Computed values

[TASK] P-vacancy defect near the interface of a pseudomorphically strained In0.5Ga0.5P epilayer on GaAs(001), 0.7 Å into In0.5Ga0.5P from interface no. 1, site having 3 Ga and 1 In atoms as bonding partners (remark: one site in one model; the same calculation in HSE06 missed its lab check): transition level above valence band of GaAs (+1/0) = 0.53 eV
[r2SCAN meta-GGA] As dangling bond (backed by two Ga) with added SH near the interface of Al2O3 on As-terminated GaAs(001), 0.7 Å beneath the top (001) surface of GaAs, As-terminated, in contact with Al2O3, interface 1 (remark: one site in one model; one charge is only metastable; a lower structure may be missing; the passivant also bonds to other atoms; the passivant doesn't stay bonded at the defect; the defect moves or rebonds away from this site; the same calculation in HSE06 missed its lab check): transition level above valence band of GaAs (+2/0) = -0.56 eV